{"formula": "elementary step NH3* → NH2* + H* on EtCp-covered Ru(0001) (1.9 EtCp nm⁻²)", "case": "1.59 nm² cell", "xc": "RPBE//rev-vdW-DF2", "remark": "the clean surface's cell may differ in width", "energy of the transition state less that on the clean surface, both relative to the gas [eV]": 0.33}